Relaxed structures from a DFT study of vanadium (V, which isn't a vacancy) on Zn's site in MgZn3Se4 (P-43m)

They can include metastable forms and reference structures, such as a clean host or a free molecule. Learned potentials proposed many of the starting structures, and made any amorphous part.

A periodic cell (Mg6Se24VZn17, net moment 3 μB), relaxed in HSE06:
48
Lattice="-5.7376 -5.7376 5.7376 -5.7376 5.7376 5.7376 -5.7376 0 -11.4751" pbc="T T T"
Se -7.204 -1.433 -10.004
Se -7.309 1.45 -7.115
Zn -8.538 -2.842 -5.797
Mg -11.491 -0.013 -5.718
Mg -5.749 0.01 -5.72
Zn -8.675 2.891 -5.683
Se -9.895 -4.302 -4.369
Se -7.191 -1.469 -4.262
Se -10.039 1.457 -4.243
V -11.469 -2.997 -2.879
Zn -8.602 -0.005 -2.863
Zn -2.87 -0.001 -2.868
Zn -11.475 2.891 -2.87
Zn -5.728 2.86 -2.873
Se -7.198 -4.268 -1.46
Se -9.999 -1.473 -1.471
Se -4.273 -1.461 -1.462
Se -12.912 1.46 -1.496
Se -7.204 1.473 -1.47
Se -10.013 4.305 -1.468
Zn -8.593 -2.853 0.002
Mg -11.469 -0.013 -0.015
Mg -5.744 0.003 -0.005
Zn -8.613 2.878 -0.009
Se -9.998 -4.268 1.458
Se -12.923 -1.481 1.46
Se -7.199 -1.456 1.474
Se -10.013 1.466 1.452
Se -4.28 1.468 1.46
Se -7.206 4.276 1.463
Zn -5.748 -2.873 2.874
Zn -14.302 -0.013 2.863
Zn -8.609 0.008 2.868
Zn -2.908 -0.005 2.879
Zn -11.465 2.862 2.87
Zn -5.751 2.86 2.866
Se -7.215 -4.265 4.28
Se -10.019 -1.454 4.265
Se -4.292 -1.474 4.281
Se -7.205 1.465 4.286
Se -4.289 4.266 4.261
Zn -8.624 -2.852 5.735
Mg -11.474 0.005 5.745
Zn -8.603 2.879 5.746
Se -7.224 -1.472 7.214
Se -10.013 1.475 7.209
Zn -8.617 -0.002 8.604
Mg -11.471 0.005 11.456

A periodic cell (Mg6Se24VZn17, charge +3), relaxed in HSE06:
48
Lattice="-5.7376 -5.7376 5.7376 -5.7376 5.7376 5.7376 -5.7376 0 -11.4751" pbc="T T T"
Se -7.123 1.585 -7.313
Zn -8.506 -2.732 -5.843
Mg -5.665 -0.006 -5.716
Zn -8.707 3.005 -5.637
Se -7.179 -1.462 -4.278
Se -10.016 1.459 -4.287
Se -12.925 4.243 -4.281
Se -10.101 -4.143 -4.154
Se -12.867 -1.572 -4.152
Zn -8.491 0.104 -2.981
V -11.481 -2.854 -2.863
Zn -2.869 -0.028 -2.869
Zn -11.473 2.867 -2.872
Zn -5.736 2.863 -2.814
Se -10.087 -1.568 -1.58
Se -7.185 -4.241 -1.489
Se -4.261 -1.468 -1.464
Se -12.933 1.464 -1.453
Se -10.027 4.243 -1.458
Se -7.218 1.459 -1.445
Mg -11.512 0.019 0.042
Mg -5.728 -0.01 -0.012
Mg -0.075 -0.003 -0.019
Zn -8.605 2.857 0.027
Zn -8.503 -3.002 0.12
Se -7.208 -1.453 1.449
Se -10.029 -4.261 1.502
Se -12.936 -1.461 1.494
Se -9.994 1.433 1.454
Se -4.292 1.494 1.488
Se -7.216 4.268 1.464
Zn -2.957 -0.098 2.712
Zn -5.74 -2.872 2.812
Zn -8.607 -0.018 2.869
Zn -11.403 2.864 2.856
Zn -5.811 2.863 2.88
Zn -14.254 -0.099 3.028
Se -7.185 -4.259 4.235
Se -4.279 -1.46 4.247
Se -10.01 -1.45 4.287
Se -7.218 1.432 4.284
Se -4.304 4.277 4.278
Zn -8.719 -3.005 5.61
Mg -5.706 0.016 5.699
Zn -8.608 2.858 5.708
Mg -11.489 -0.009 5.751
Se -9.996 1.46 7.181
Zn -8.727 0.107 8.721

A periodic cell (Mg6Se24VZn17, charge -1, net moment 4 μB), relaxed in HSE06:
48
Lattice="-5.7376 -5.7376 5.7376 -5.7376 5.7376 5.7376 -5.7376 0 -11.4751" pbc="T T T"
Se -7.207 -1.438 -9.992
Zn -8.629 0.02 -8.568
Se -10.005 -1.481 -7.178
Se -7.295 1.462 -7.146
Zn -8.547 -2.897 -5.763
Mg -5.753 0.042 -5.772
Mg -11.464 -5.694 -5.701
Mg -11.498 -0.046 -5.705
Zn -8.669 2.84 -5.715
Se -9.917 -4.276 -4.33
Se -7.168 -1.462 -4.286
Se -10.038 1.431 -4.236
V -11.475 -2.863 -2.872
Zn -8.594 -0.04 -2.85
Zn -2.87 -0.01 -2.869
Zn -11.474 2.871 -2.87
Se -7.184 -4.274 -1.458
Se -4.273 -1.465 -1.453
Se -12.914 1.434 -1.504
Se -7.191 1.479 -1.479
Se -10.008 4.3 -1.481
Se -9.909 -1.468 -1.394
Zn -8.554 -2.855 0.038
Mg -11.457 -0.045 -0.031
Mg -5.752 0.001 -0.001
Zn -8.618 2.878 -0.028
Se -12.948 -1.483 1.44
Se -10.019 1.472 1.447
Se -9.991 -4.283 1.459
Se -7.171 -1.452 1.518
Se -4.294 1.461 1.459
Se -7.207 4.269 1.455
Zn -11.483 -2.873 2.823
Zn -14.321 0.02 2.831
Zn -5.732 -2.872 2.914
Zn -8.609 0.027 2.87
Zn -11.473 2.869 2.865
Zn -5.74 2.869 2.873
Se -10.047 -1.451 4.222
Se -7.225 -4.281 4.279
Se -7.197 1.472 4.291
Se -4.312 4.278 4.287
Zn -8.663 -2.855 5.7
Mg -11.467 0 5.742
Zn -8.596 2.88 5.763
Se -7.308 -1.468 7.132
Se -10.025 1.482 7.215
Zn -8.623 -0.035 8.586

A periodic cell (Mg6Se24VZn17, charge -3), relaxed in HSE06:
48
Lattice="-5.7376 -5.7376 5.7376 -5.7376 5.7376 5.7376 -5.7376 0 -11.4751" pbc="T T T"
Zn -8.583 0.037 -8.546
Se -7.279 1.55 -7.161
Mg -5.801 0.061 -5.793
Mg -11.431 -5.631 -5.699
Zn -8.762 2.79 -5.665
Zn -8.674 -2.749 -5.644
Se -10.11 -4.098 -4.155
Se -7.182 -1.369 -4.225
Se -10.142 1.43 -4.138
Zn -2.871 -0.023 -2.929
Zn -8.594 0.036 -2.796
Zn -11.593 2.94 -2.787
V -11.579 -2.554 -2.71
Zn -13.435 -0.969 -2.121
Se -4.295 -1.451 -1.507
Se -7.18 1.538 -1.452
Se -10.018 4.352 -1.478
Se -13.045 1.681 -1.371
Se -9.768 -1.468 -1.345
Mg -11.684 -0.226 -0.318
Zn -8.466 -2.893 0.048
Mg -5.755 0.006 -0.013
Zn -8.689 2.87 -0.018
Se -10.132 1.395 1.33
Se -10.014 -4.254 1.442
Se -1.485 -1.387 1.432
Se -4.29 1.471 1.436
Se -7.211 4.271 1.391
Se -13.061 -1.466 1.495
Se -7.157 -1.433 1.528
Zn -5.64 -2.881 2.837
Zn -11.519 -2.809 2.802
Zn -14.385 0.108 2.827
Zn -8.669 0.059 2.796
Zn -11.47 2.85 2.802
Zn -5.748 2.895 2.856
Se -7.192 -4.318 4.169
Se -10.043 -1.449 4.185
Se -7.286 1.53 4.215
Se -4.321 -1.377 4.289
Se -12.861 1.437 4.271
Se -4.383 4.242 4.336
Zn -8.636 -2.923 5.595
Mg -5.84 0.053 5.723
Mg -11.362 0.046 5.782
Zn -8.682 2.88 5.784
Se -7.303 -1.506 6.912
Se -9.925 1.45 7.268

A periodic cell (Mg6Se24VZn17, charge -3, net moment 4 μB), relaxed in HSE06 with forces of up to 0.13 eV/Å left:
48
Lattice="-5.7376 -5.7376 5.7376 -5.7376 5.7376 5.7376 -5.7376 0 -11.4751" pbc="T T T"
Zn -8.637 0.016 -8.553
Se -7.212 1.527 -7.269
Mg -5.806 0.054 -5.809
Zn -8.621 2.875 -5.803
Mg -11.447 -5.642 -5.684
Zn -8.668 -2.729 -5.616
Mg -11.534 -0.083 -5.526
Se -10.065 -4.133 -4.186
Se -7.171 -1.369 -4.206
Se -10.051 1.538 -4.222
V -11.528 -2.297 -2.863
Zn -2.883 -0.053 -2.914
Zn -8.691 0.006 -2.854
Zn -11.517 2.988 -2.847
Zn -13.524 -0.742 -2.164
Se -4.28 -1.484 -1.48
Se -7.203 1.509 -1.489
Se -9.978 4.36 -1.47
Se -12.975 1.778 -1.377
Se -9.719 -1.47 -1.267
Mg -11.666 -0.178 -0.363
Mg -5.806 -0.034 -0.038
Zn -8.668 2.849 -0.021
Zn -8.446 -2.925 0.113
Se -1.51 -1.39 1.43
Se -10.096 1.401 1.359
Se -4.364 1.413 1.449
Se -7.212 4.241 1.421
Se -10.025 -4.288 1.453
Se -13.005 -1.432 1.457
Se -7.155 -1.448 1.567
Zn -11.537 -2.828 2.791
Zn -14.359 0.101 2.829
Zn -8.643 0.071 2.845
Zn -11.453 2.848 2.814
Zn -5.65 -2.897 2.876
Zn -5.784 2.848 2.895
Se -7.218 -4.334 4.191
Se -10.09 -1.448 4.167
Se -4.34 -1.397 4.325
Se -12.855 1.438 4.285
Se -7.218 1.443 4.32
Se -4.383 4.276 4.297
Zn -8.764 -2.997 5.551
Mg -11.377 0.025 5.807
Zn -8.66 2.825 5.791
Se -7.547 -1.522 6.905
Se -9.947 1.438 7.29

A periodic cell (Mg6Se24VZn17, charge -2, net moment 5 μB), relaxed in HSE06 with forces of up to 0.12 eV/Å left:
48
Lattice="-5.7376 -5.7376 5.7376 -5.7376 5.7376 5.7376 -5.7376 0 -11.4751" pbc="T T T"
Se -7.217 -1.453 -9.988
Zn -8.637 -0.013 -8.54
Se -10.029 -1.506 -7.151
Se -7.265 1.462 -7.226
Mg -5.751 0.071 -5.818
Zn -8.633 2.817 -5.782
Zn -8.577 -2.91 -5.698
Mg -11.474 -5.663 -5.649
Mg -11.486 -0.079 -5.635
Se -9.909 -4.309 -4.269
Se -7.156 -1.437 -4.296
Se -10.015 1.456 -4.25
Zn -5.751 -2.867 -2.885
V -11.47 -2.847 -2.931
Zn -8.597 -0.025 -2.856
Zn -2.87 -0.007 -2.87
Zn -11.473 2.858 -2.871
Se -7.187 -4.281 -1.468
Se -9.925 -1.464 -1.459
Se -4.277 -1.47 -1.458
Se -12.931 1.458 -1.486
Se -7.167 1.496 -1.478
Se -9.999 4.288 -1.483
Mg -11.457 -0.065 -0.084
Zn -8.581 -2.832 -0.016
Mg -5.751 0.004 0.005
Zn -8.617 2.872 -0.025
Se -9.976 -4.286 1.44
Se -12.911 -1.52 1.405
Se -10.029 1.465 1.44
Se -7.187 -1.444 1.511
Se -4.296 1.45 1.476
Se -7.2 4.264 1.462
Zn -11.45 -2.87 2.816
Zn -14.292 -0.031 2.807
Zn -5.767 -2.861 2.928
Zn -8.61 0.041 2.876
Zn -5.728 2.867 2.891
Se -10.033 -1.448 4.236
Se -7.241 -4.285 4.295
Se -7.181 1.455 4.309
Se -4.327 4.3 4.304
Mg -11.47 0.005 5.738
Zn -8.641 -2.845 5.758
Zn -8.596 2.871 5.761
Se -7.332 -1.437 7.191
Se -10.062 1.509 7.211
Zn -8.644 -0.001 8.601

A periodic cell (Mg6Se24VZn17, charge -3, net moment 4 μB), relaxed in HSE06:
48
Lattice="-5.7376 -5.7376 5.7376 -5.7376 5.7376 5.7376 -5.7376 0 -11.4751" pbc="T T T"
Se -7.214 -1.44 -9.972
Zn -8.672 -0.041 -8.518
Se -7.293 1.445 -7.217
Se -10.045 -1.534 -7.119
Mg -5.748 0.086 -5.82
Zn -8.653 2.808 -5.781
Zn -8.57 -2.93 -5.697
Mg -11.499 -0.049 -5.657
Mg -11.472 -5.66 -5.649
Se -9.913 -4.309 -4.261
Se -7.163 -1.428 -4.313
Se -10.025 1.451 -4.235
V -11.474 -2.868 -2.885
Zn -5.766 -2.863 -2.884
Zn -2.873 0.011 -2.869
Zn -11.472 2.874 -2.865
Zn -8.584 -0.024 -2.85
Se -9.928 -1.451 -1.454
Se -4.279 -1.462 -1.471
Se -12.928 1.453 -1.501
Se -7.169 1.484 -1.474
Se -10 4.296 -1.484
Mg -11.451 -0.045 -0.079
Zn -8.549 -2.833 -0.031
Mg -5.752 -0.006 0.009
Zn -8.609 2.88 -0.025
Se -9.978 -4.269 1.429
Se -12.907 -1.535 1.379
Se -10.044 1.497 1.424
Se -7.183 -1.452 1.514
Se -4.292 1.433 1.482
Se -7.201 4.274 1.471
Zn -11.454 -2.878 2.824
Zn -14.276 -0.053 2.787
Zn -5.761 -2.882 2.913
Zn -8.604 0.068 2.871
Zn -5.717 2.87 2.884
Se -10.034 -1.452 4.225
Se -7.236 -4.276 4.308
Se -12.924 1.427 4.251
Se -7.171 1.498 4.321
Se -4.32 4.308 4.309
Mg -11.466 -0.007 5.729
Zn -8.66 -2.839 5.761
Zn -8.6 2.889 5.768
Se -7.298 -1.445 7.187
Se -10.05 1.484 7.207
Zn -8.637 -0.017 8.585

A periodic cell (Mg6Se24VZn17, charge +3), relaxed in DD-RSH-CAM:
48
Lattice="-5.7376 -5.7376 5.7376 -5.7376 5.7376 5.7376 -5.7376 0 -11.4751" pbc="T T T"
Se -7.109 1.586 -7.315
Zn -8.509 -2.737 -5.839
Mg -5.659 -0.007 -5.715
Zn -8.704 3 -5.641
Se -7.169 -1.454 -4.288
Se -10.021 1.448 -4.295
Se -12.917 4.25 -4.284
Se -10.115 -4.143 -4.153
Se -12.849 -1.576 -4.151
Zn -8.493 0.099 -2.979
V -11.481 -2.856 -2.863
Zn -2.868 -0.022 -2.87
Zn -11.473 2.862 -2.872
Zn -5.738 2.865 -2.809
Se -10.105 -1.572 -1.581
Se -7.173 -4.247 -1.484
Se -4.266 -1.458 -1.458
Se -10.034 4.25 -1.454
Se -7.215 1.449 -1.437
Se -12.929 1.453 -1.446
Mg -11.517 0.017 0.044
Mg -5.728 -0.009 -0.012
Mg -0.081 -0.004 -0.02
Zn -8.606 2.859 0.027
Zn -8.506 -3.001 0.114
Se -7.204 -1.445 1.438
Se -10.001 1.423 1.443
Se -10.038 -4.263 1.495
Se -12.933 -1.455 1.487
Se -4.304 1.489 1.483
Se -7.21 4.278 1.457
Zn -2.955 -0.091 2.714
Zn -5.738 -2.87 2.807
Zn -8.606 -0.017 2.869
Zn -11.4 2.866 2.853
Zn -5.813 2.865 2.883
Zn -14.257 -0.091 3.026
Se -7.175 -4.261 4.242
Se -4.283 -1.454 4.253
Se -10.014 -1.442 4.298
Se -7.211 1.421 4.296
Se -4.314 4.285 4.289
Zn -8.716 -3.005 5.616
Mg -5.701 0.014 5.698
Zn -8.607 2.86 5.708
Mg -11.489 -0.008 5.751
Se -9.999 1.451 7.172
Zn -8.725 0.101 8.718

A periodic cell (Mg6Se24VZn17, charge +2, net moment 1 μB), relaxed in DD-RSH-CAM:
48
Lattice="-5.7376 -5.7376 5.7376 -5.7376 5.7376 5.7376 -5.7376 0 -11.4751" pbc="T T T"
Se -7.189 1.551 -7.285
Zn -8.55 -2.781 -5.798
Mg -11.458 -0.005 -5.753
Mg -5.69 0.014 -5.74
Zn -8.668 2.956 -5.678
Se -7.174 -1.442 -4.298
Se -10.024 1.456 -4.294
Se -12.924 4.262 -4.284
Se -10.032 -4.181 -4.185
Se -12.926 -1.545 -4.186
V -11.479 -2.857 -2.864
Zn -2.869 -0.019 -2.869
Zn -8.539 0.063 -2.946
Zn -11.476 2.868 -2.869
Zn -14.413 0.062 -2.793
Zn -5.739 2.867 -2.828
Se -7.171 -4.263 -1.471
Se -10.028 -1.543 -1.55
Se -4.272 -1.465 -1.462
Se -10.028 4.263 -1.454
Se -12.93 1.457 -1.444
Se -7.215 1.452 -1.449
Mg -11.498 -0.003 0.018
Mg -5.737 -0.011 -0.014
Mg -0.049 0.015 0.005
Zn -8.608 2.862 0.019
Zn -8.544 -2.961 0.069
Se -7.206 -1.455 1.443
Se -10.008 1.427 1.443
Se -10.032 -4.27 1.483
Se -12.937 -1.452 1.48
Se -4.306 1.474 1.47
Se -7.206 4.272 1.463
Zn -5.737 -2.871 2.827
Zn -2.92 -0.05 2.767
Zn -11.431 2.866 2.849
Zn -8.607 -0.014 2.869
Zn -5.783 2.865 2.886
Zn -14.295 -0.048 2.969
Se -7.182 -4.27 4.254
Se -10.01 -1.454 4.295
Se -4.28 -1.451 4.259
Se -7.205 1.426 4.295
Se -4.308 4.296 4.298
Zn -8.671 -2.96 5.666
Zn -8.606 2.861 5.716
Mg -11.48 -0.011 5.753
Se -9.999 1.452 7.186

A periodic cell (Mg6Se24VZn17, charge +1, net moment 2 μB), relaxed in DD-RSH-CAM with forces of up to 0.14 eV/Å left:
48
Lattice="-5.7376 -5.7376 5.7376 -5.7376 5.7376 5.7376 -5.7376 0 -11.4751" pbc="T T T"
Se -7.19 1.481 -7.216
Zn -8.581 -2.833 -5.764
Mg -5.713 -0.006 -5.729
Zn -8.636 2.906 -5.712
Se -10.029 -4.254 -4.255
Se -12.929 -1.482 -4.256
Se -7.188 -1.458 -4.283
Se -10.019 1.457 -4.285
V -11.479 -2.867 -2.866
Zn -8.575 0.028 -2.903
Zn -2.87 -0.007 -2.87
Zn -11.476 2.869 -2.869
Zn -5.737 2.867 -2.855
Se -7.191 -4.272 -1.466
Se -10.026 -1.48 -1.48
Se -4.277 -1.458 -1.457
Se -12.933 1.459 -1.453
Se -7.202 1.454 -1.459
Se -10.021 4.271 -1.458
Zn -8.578 -2.906 0.03
Mg -11.487 0.008 0.017
Mg -5.737 -0.005 -0.004
Mg -0.028 -0.005 -0.006
Zn -8.605 2.865 0.005
Se -10.022 -4.275 1.467
Se -12.936 -1.457 1.465
Se -7.2 -1.458 1.452
Se -10.012 1.45 1.454
Se -4.287 1.466 1.465
Se -7.2 4.279 1.457
Zn -2.892 -0.023 2.827
Zn -5.739 -2.871 2.855
Zn -14.324 -0.022 2.909
Zn -8.607 -0.005 2.868
Zn -11.454 2.866 2.866
Zn -5.761 2.866 2.871
Se -7.192 -4.276 4.269
Se -10.016 -1.456 4.285
Se -4.279 -1.456 4.274
Se -7.203 1.449 4.284
Se -4.292 4.281 4.282
Zn -8.637 -2.907 5.704
Mg -11.48 -0.004 5.742
Mg -5.73 0.007 5.723
Zn -8.61 2.865 5.73
Se -10.013 1.455 7.196
Se -7.194 4.27 7.196
Zn -8.639 0.028 8.64

A periodic cell (Mg6Se24VZn17, net moment 3 μB), relaxed in DD-RSH-CAM:
48
Lattice="-5.7376 -5.7376 5.7376 -5.7376 5.7376 5.7376 -5.7376 0 -11.4751" pbc="T T T"
Se -7.199 -1.426 -10.009
Se -7.309 1.427 -7.097
Zn -8.538 -2.841 -5.797
Mg -5.746 0.004 -5.714
Zn -8.675 2.893 -5.682
Se -9.894 -4.327 -4.389
Se -7.186 -1.465 -4.263
Se -10.045 1.451 -4.25
V -11.469 -2.999 -2.879
Zn -8.601 -0.001 -2.862
Zn -2.87 -0.001 -2.868
Zn -11.475 2.892 -2.87
Zn -5.726 2.859 -2.873
Se -7.193 -4.274 -1.452
Se -10 -1.455 -1.453
Se -4.278 -1.455 -1.455
Se -12.905 1.453 -1.489
Se -7.197 1.468 -1.463
Se -10.019 4.311 -1.462
Zn -8.592 -2.851 0.005
Mg -11.468 -0.007 -0.009
Mg -5.744 0.003 -0.005
Zn -8.613 2.878 -0.009
Se -10.016 1.463 1.449
Se -10.002 -4.274 1.453
Se -12.914 -1.476 1.453
Se -7.19 -1.449 1.47
Se -4.285 1.462 1.452
Se -7.201 4.282 1.457
Zn -5.749 -2.874 2.874
Zn -14.298 -0.014 2.864
Zn -8.609 0.009 2.868
Zn -2.911 -0.006 2.879
Zn -11.464 2.861 2.872
Zn -5.752 2.859 2.863
Se -7.211 -4.271 4.285
Se -4.302 -1.469 4.288
Se -10.027 -1.447 4.269
Se -7.202 1.462 4.288
Se -4.295 4.27 4.263
Zn -8.626 -2.851 5.732
Mg -11.474 0.004 5.745
Zn -8.603 2.879 5.746
Mg -5.755 -0.007 5.751
Se -7.223 -1.454 7.196
Se -10.02 1.47 7.202
Zn -8.618 0.003 8.604
Mg -11.474 -0.001 11.45

A periodic cell (Mg6Se24VZn17, charge -1, net moment 4 μB), relaxed in DD-RSH-CAM:
48
Lattice="-5.7376 -5.7376 5.7376 -5.7376 5.7376 5.7376 -5.7376 0 -11.4751" pbc="T T T"
Se -7.201 -1.433 -10
Zn -8.627 0.022 -8.569
Se -10.011 -1.473 -7.173
Se -7.289 1.449 -7.135
Zn -8.549 -2.896 -5.762
Mg -5.754 0.038 -5.769
Mg -11.464 -5.698 -5.704
Mg -11.499 -0.042 -5.708
Zn -8.666 2.841 -5.717
Se -9.923 -4.29 -4.342
Se -7.162 -1.458 -4.29
Se -10.045 1.428 -4.244
V -11.475 -2.861 -2.872
Zn -8.595 -0.037 -2.853
Zn -2.87 -0.011 -2.869
Zn -11.474 2.874 -2.87
Se -7.179 -4.281 -1.451
Se -12.907 1.43 -1.497
Se -7.185 1.472 -1.474
Se -10.014 4.306 -1.474
Se -9.911 -1.453 -1.382
Se -4.278 -1.461 -1.446
Zn -8.555 -2.855 0.038
Mg -11.456 -0.042 -0.029
Mg -5.753 0 -0.001
Zn -8.619 2.876 -0.028
Se -12.943 -1.475 1.436
Se -10.024 1.468 1.443
Se -7.201 4.273 1.448
Se -9.996 -4.29 1.454
Se -7.164 -1.447 1.512
Se -4.3 1.454 1.452
Zn -11.484 -2.875 2.822
Zn -14.324 0.022 2.832
Zn -5.732 -2.873 2.916
Zn -8.609 0.027 2.87
Zn -11.473 2.869 2.867
Zn -5.74 2.868 2.871
Se -10.054 -1.447 4.228
Se -7.22 -4.289 4.284
Se -7.192 1.467 4.294
Se -4.317 4.282 4.291
Zn -8.661 -2.855 5.701
Mg -11.466 0 5.742
Zn -8.595 2.878 5.763
Se -7.306 -1.453 7.12
Se -10.031 1.474 7.211
Zn -8.621 -0.032 8.589

A periodic cell (Mg6Se24VZn17, charge -3), relaxed in DD-RSH-CAM:
48
Lattice="-5.7376 -5.7376 5.7376 -5.7376 5.7376 5.7376 -5.7376 0 -11.4751" pbc="T T T"
Zn -8.596 0.02 -8.554
Se -7.28 1.514 -7.171
Mg -5.805 0.052 -5.798
Mg -11.43 -5.619 -5.696
Zn -8.745 2.802 -5.687
Zn -8.683 -2.736 -5.63
Se -10.104 -4.111 -4.161
Se -7.176 -1.355 -4.217
Se -10.14 1.437 -4.159
Zn -2.876 -0.034 -2.926
Zn -8.605 0.043 -2.797
Zn -11.587 2.956 -2.797
V -11.548 -2.521 -2.713
Zn -13.474 -0.907 -2.143
Se -4.302 -1.457 -1.491
Se -10.016 4.363 -1.476
Se -7.172 1.531 -1.444
Se -13.034 1.712 -1.362
Se -9.732 -1.462 -1.303
Mg -11.687 -0.216 -0.331
Mg -5.758 0 -0.015
Zn -8.693 2.868 -0.022
Zn -8.439 -2.908 0.071
Se -10.143 1.39 1.321
Se -10.021 -4.269 1.438
Se -1.483 -1.377 1.417
Se -4.3 1.46 1.427
Se -7.207 4.27 1.383
Se -13.055 -1.462 1.486
Se -7.131 -1.432 1.539
Zn -11.523 -2.815 2.797
Zn -14.378 0.114 2.825
Zn -8.672 0.057 2.79
Zn -11.473 2.848 2.805
Zn -5.629 -2.894 2.851
Zn -5.752 2.89 2.853
Se -7.193 -4.328 4.173
Se -10.058 -1.443 4.181
Se -7.285 1.518 4.218
Se -4.343 -1.369 4.304
Se -12.845 1.423 4.285
Se -4.402 4.252 4.338
Zn -8.652 -2.928 5.581
Mg -5.854 0.051 5.735
Mg -11.357 0.037 5.787
Zn -8.678 2.868 5.791
Se -7.317 -1.513 6.904
Se -9.92 1.423 7.274

A periodic cell (Mg6Se24VZn17, charge -3, net moment 4 μB), relaxed in DD-RSH-CAM with forces of up to 0.11 eV/Å left:
48
Lattice="-5.7376 -5.7376 5.7376 -5.7376 5.7376 5.7376 -5.7376 0 -11.4751" pbc="T T T"
Se -7.182 1.557 -7.265
Se -10.025 -1.344 -7.165
Mg -5.823 0.068 -5.764
Zn -8.623 2.975 -5.83
Mg -11.41 -5.639 -5.723
Zn -8.622 -2.709 -5.649
Mg -11.498 -0.016 -5.587
Se -10.088 1.655 -4.303
Se -10.027 -4.157 -4.215
Se -7.178 -1.364 -4.179
Se -4.314 1.406 -4.209
Zn -9.107 -0.272 -3.04
Zn -2.882 -0.094 -2.885
Zn -5.896 2.841 -2.883
Zn -11.518 3.063 -2.859
V -11.426 -2.323 -2.837
Zn -13.437 -0.7 -2.225
Se -7.371 1.386 -1.572
Se -4.305 -1.469 -1.43
Se -12.939 1.779 -1.398
Se -9.999 4.389 -1.425
Se -9.747 -1.563 -1.062
Mg -11.627 -0.117 -0.268
Mg -5.877 0.01 -0.078
Zn -8.658 2.808 -0.053
Zn -8.4 -3.019 0.238
Se -1.502 -1.338 1.393
Se -10.113 1.407 1.384
Se -4.38 1.435 1.398
Se -7.222 4.24 1.392
Se -12.997 -1.404 1.478
Se -7.11 -1.435 1.594
Zn -11.463 2.858 2.849
Zn -5.591 -2.881 2.879
Zn -8.666 0.035 2.854
Zn -14.353 0.104 2.874
Zn -2.876 0.085 2.868
Zn -5.783 2.865 2.88
Se -7.183 -4.337 4.177
Se -10.125 -1.474 4.179
Se -12.834 1.413 4.338
Se -7.23 1.456 4.298
Zn -8.738 -2.995 5.533
Mg -11.341 0.009 5.842
Zn -8.656 2.833 5.804
Se -7.417 -1.555 6.86
Se -9.895 1.412 7.313
Se -10.099 -1.401 9.947

A periodic cell (Mg6Se24VZn17, charge -2, net moment 5 μB), relaxed in DD-RSH-CAM with forces of up to 0.11 eV/Å left:
48
Lattice="-5.7376 -5.7376 5.7376 -5.7376 5.7376 5.7376 -5.7376 0 -11.4751" pbc="T T T"
Mg -5.735 0.007 -11.441
Zn -8.559 0.088 -8.603
Se -7.111 1.577 -7.332
Mg -5.768 0.081 -5.825
Zn -8.549 2.88 -5.846
Zn -8.756 -2.767 -5.568
Mg -11.339 -0.202 -5.483
Se -9.932 -4.433 -4.27
Se -7.114 -1.429 -4.294
Se -4.247 1.4 -4.265
Se -10.009 1.6 -4.308
V -11.264 -2.544 -3.175
Zn -8.885 -0.215 -3.041
Zn -5.719 -2.858 -2.861
Zn -2.84 -0.04 -2.856
Zn -5.781 2.78 -2.896
Zn -11.499 2.883 -2.836
Se -7.276 1.368 -1.548
Se -7.169 -4.289 -1.445
Se -4.244 -1.485 -1.426
Se -12.982 1.526 -1.416
Se -10.001 4.274 -1.424
Se -9.968 -1.454 -1.257
Mg -11.492 0.045 -0.009
Mg -5.795 -0.014 -0.049
Zn -8.58 2.803 -0.034
Zn -8.566 -2.888 0.057
Se -12.889 -1.498 1.425
Se -4.331 1.426 1.421
Se -1.476 -1.451 1.468
Se -7.185 -1.443 1.508
Se -9.993 1.463 1.497
Se -7.185 4.222 1.464
Zn -5.738 -2.82 2.915
Zn -14.283 -0.081 2.867
Zn -8.585 0.013 2.925
Zn -5.745 2.802 2.91
Se -10.088 -1.482 4.206
Se -4.238 -1.415 4.235
Se -7.208 -4.268 4.294
Se -4.324 4.29 4.263
Se -7.116 1.366 4.374
Zn -8.688 -2.854 5.716
Mg -11.463 -0.031 5.749
Zn -8.557 2.813 5.75
Se -7.469 -1.371 7.146
Se -10.084 1.512 7.196
Zn -8.66 0.084 8.646

A periodic cell (Mg6Se24VZn17, charge -3, net moment 4 μB), relaxed in DD-RSH-CAM with forces of up to 0.11 eV/Å left:
48
Lattice="-5.7376 -5.7376 5.7376 -5.7376 5.7376 5.7376 -5.7376 0 -11.4751" pbc="T T T"
Se -7.211 -1.429 -9.974
Se -7.288 1.403 -7.191
Se -10.036 -1.553 -7.097
Mg -5.736 0.069 -5.795
Zn -8.671 2.778 -5.778
Mg -11.481 -5.68 -5.674
Zn -8.554 -2.961 -5.703
Mg -11.483 -0.018 -5.704
Se -9.922 -4.349 -4.283
Se -7.155 -1.441 -4.329
Se -10.044 1.436 -4.225
V -11.477 -2.901 -2.879
Zn -5.777 -2.873 -2.881
Zn -8.553 -0.008 -2.864
Zn -2.871 0.015 -2.868
Zn -11.47 2.888 -2.866
Se -4.3 -1.456 -1.485
Se -9.957 -1.384 -1.453
Se -12.904 1.439 -1.512
Se -7.157 1.475 -1.459
Se -10.004 4.307 -1.479
Zn -8.557 -2.82 -0.04
Mg -11.468 -0.016 -0.034
Mg -5.754 -0.022 0.008
Zn -8.594 2.897 -0.02
Se -9.981 -4.265 1.422
Se -12.917 -1.555 1.354
Se -10.042 1.51 1.421
Se -7.185 -1.447 1.512
Se -4.297 1.429 1.456
Se -7.18 4.278 1.485
Zn -11.459 -2.877 2.823
Zn -14.253 -0.06 2.792
Zn -5.756 -2.883 2.914
Zn -8.603 0.077 2.873
Zn -5.708 2.856 2.884
Zn -2.961 -0.045 2.952
Se -10.034 -1.445 4.23
Se -7.229 -4.273 4.318
Se -12.922 1.422 4.272
Se -7.174 1.512 4.328
Se -4.326 4.297 4.319
Mg -11.47 -0.022 5.729
Zn -8.65 -2.826 5.768
Zn -8.614 2.908 5.762
Se -7.269 -1.378 7.186
Se -10.06 1.476 7.188
Zn -8.664 0.003 8.6
